First-principles data

Calculations on KFeO2 [Immm] with r2SCAN+U yield a G-modulus of 15 GPa and an E of 40 GPa.

With DFT-r2SCAN, we obtain for monoclinic Sc2Mn3Ir [C2/m] a G-modulus of 67 GPa and an E of 165 GPa.

Calculations on monoclinic TiOF [P2_1/c] with DFT-PBEsol yield a G-modulus of 62 GPa and an E of 164 GPa.

With DFT-r2SCAN, we obtain for tetragonal La2Mn3CuGe4 [P-4m2] a G-modulus of 55 GPa and an E of 136 GPa.